| Crystal | Space group | Case | Functional | avg. 1NN radial relaxation around the defect (+ outward, − inward) [Å] | Maximum host-atom displacement Δr_max [Å] |
|---|---|---|---|---|---|
| TaWCo3Cu | R3m | neutral Co-on-Ta antisite, 24-atom cell | DFT-LDA | -0.049 | 0.280 |